Computed values

Compound & Symmetry & Case & Method & Remark & γ_surf [J/m2] \\
\hline
Ba3Ga2O6 & P21/c & (100) slab & r2SCAN & - & 0.4 \\
sphalerite-type cadmium selenide & - & (211) slab & r2SCAN & - & 0.5 \\
SrAgSb & P63/mmc & (10-11) slab & r2SCAN & may be polar & 0.8 \\
Sc6N5 & C2/m & (10-1) surface & r2SCAN+rVV10 & - & 1.6 \\
HfSi2O6 & C2/c & (110) slab & r2SCAN & - & 1.5 \\
Sc3V2Si3 & P63/mcm & (11-22) surface & r2SCAN & - & 1.7 \\
ordered Cd0.5Zn0.5GeP2 & I-4 & (102) slab & r2SCAN & - & 0.8 \\
AgSbTe & Pnma & (201) surface & r2SCAN & - & 0.3 \\